Within PET-OMat-S (machine-learned potential), Rb4Mg4BiAs3 (I4mm) is found to have an E_f of -0.58 eV atom⁻¹. Within r2SCAN meta-GGA, Ba2ZnSn (P2_1/m, No. 11) is found to have an E_f of -0.54 eV atom⁻¹. Within vdW-DF2, Sc2FeRu3C2P2 (Cm) (remark: doubtful: it includes the strain energy of another functional's geometry) is found to have an E_f of -0.49 eV atom⁻¹. Within HSE06 hybrid DFT, MgCdTe2 (I-42d) is found to have an E_f of -0.82 eV atom⁻¹. Ga2Al2S2Te3Se (P1, No. 1) was studied in DFT (PBEsol), where its E_f equals -0.54 eV atom⁻¹. Hf2TaTiO8 (C222, No. 21) was studied in SevenNet-l3i5 (machine-learned potential), where its E_f equals -3.20 eV atom⁻¹. Within PET-OMAD-S (machine-learned potential), YTaAl (P4/nmm, No. 129) is found to have an E_f of -0.21 eV atom⁻¹. Within SevenNet-l3i5 (machine-learned potential), BaSr3Pt4In8 (Cm) is found to have an E_f of -0.68 eV atom⁻¹. Within PET-MAD-S 1.6 (machine-learned potential), Cu2CdSiSe4 (Aem2, No. 39) is found to have an E_f of -0.37 eV atom⁻¹. A sheet of Mo2ReSSe5 (Cm) (1 layer) was studied in PET-OMat-S (machine-learned potential) (remark: doubtful: it includes the strain energy of another functional's geometry), where its E_f equals -0.56 eV atom⁻¹. Within LAK, SrScAgSSe2 (Cmcm, No. 63) (remark: doubtful: it includes the strain energy of another functional's geometry) is found to have an E_f of -1.57 eV atom⁻¹. Ta2Ru (P4/mmm, No. 123) was studied in HSE06 hybrid DFT (remark: doubtful: it includes the strain energy of another functional's geometry), where its E_f equals -0.41 eV atom⁻¹.